* Ga2B2N3As (No. 187): r²SCAN (remark: doubtful: it includes the strain energy of another functional's geometry) E_f 0.2 eV atom⁻¹
* MgZnSe2 (P3m1), +2.25% uniaxial strain along [11-20], other dimensions held: RPBE+D3 orientationally averaged effective hole mass (harmonic average) 0.382 m_0
* Mn2Te3 (R-3c), +1.6% biaxial strain in the (0001) plane: LDA electronic DOS in a window of about ±0.2 eV centered on the Fermi energy 0.847 states/eV per atom, highest spin moment of any atom 2.559 μB
* Fe2Pt3PdNi2 (Pmm2): PBEsol unit cell dimension a 3.725 Å, lattice parameter b 3.780 Å, cell parameter along the c axis 7.450 Å, ρ_calc 14.57 g cm⁻³, mean nearest-neighbour distance 2.589 Å